First-principles data

1. FeNi2TeO6 (space group R3), +1% equibiaxial strain in (0001): PET-OMat-S (machine-learned potential) (remark: not the ground state) cell volume per atom 11.2 Å3/atom
2. potassium lanthanum titanium oxide (KLaTi2O6) (space group Amm2), -0.5% equibiaxial strain in (001): DFT-PBEsol cell volume per atom 11.7 Å3/atom
3. Ti-Ta-Nb-Ru compound Ti3TaNb4Ru8 (space group P4mm): DFT-PBE cell volume per atom 15.4 Å3/atom
4. Cs2PbGeI6 (space group Fm-3m): r2SCAN+rVV10 cell volume per atom 44.7 Å3/atom